First-principles data

| formula | symmetry | case | functional | remark | result |
|---|---|---|---|---|---|
| CrPt6Ga | P4/mmm | - | DFT (r2SCAN) | - | electronic DOS in a window of about ±0.2 eV centered on the Fermi energy 1.048 states/eV per atom; spin polarization around the Fermi energy 41.13 %; maximum atom-resolved spin moment 3.251 μB |
| Ni-Co compound Ni₇Co | R-3m, no. 166 | - | DFT-PBEsol | - | theoretical band-gap energy 0.00 eV |
| Cd3MgS2Se2 | Cmmm | +1% uniaxial strain along [010] | DFT (r2SCAN) | doubtful: the gap is so narrow that the bands may be crossed or inverted | theoretical band-gap energy 0.10 eV |
| Cs-Sr-Bi compound CsSrBi | P4/nmm, no. 129 | - | DFT-PBEsol | - | volume 48.4 A^3/atom |